a (10-14) grain boundary in Ru, second form, with O in hole 2 | LDA (VASP, on a learned potential's structure, grain ang: 18, relaxed ang: 13) | per-defect segregation energy -2.26 eV
iridium Σ19(331) boundary with O incorporated interstitially at position no. 1 | r²SCAN (our DFT code, on a learned potential's structure, grain ang: 16, mesh ang: 24, relaxed ang: 11) | per-defect segregation energy -1.81 eV | grain boundary energy -0.26 J m-2
O-doped Co Σ11(113) GB (interstitial site 1) | r²SCAN (VASP, cutoff ev: 450, mesh ang: 32) | per-defect segregation energy -0.56 eV | grain boundary energy -0.32 J m-2
second variant of the Σ13(510) copper grain boundary with carbon replacing the host atom at the tight site | r²SCAN (our DFT code, on a learned potential's structure, mesh ang: 45) | per-defect segregation energy -0.99 eV | grain boundary energy 0.57 J m-2
co-doped Σ3(112) W grain boundary in a 3-fold cell, with interstice 1 occupied by F, interstice 3 by Si and the tight-site W atom replaced by S | r²SCAN (our DFT code, on a learned potential's structure, coarse mesh) | per-defect segregation energy -0.16 eV
O-doped Mo Σ11(332) GB (interstitial site 2) | r2SCAN | per-defect segregation energy -2.44 eV | excess volume per unit grain boundary area 0.420 Å
Rh Σ11(113) grain boundary with B substituted at the tight site | PET-MAD (a learned potential) | per-defect segregation energy -0.41 eV | grain boundary energy -0.11 J m-2 | excess volume per unit grain boundary area 0.663 Å
P-doped Ir Σ11(113) grain boundary with one loose-site substitution per 2-fold cell | r2SCAN | per-defect segregation energy -0.64 eV | excess volume per unit grain boundary area 0.762 Å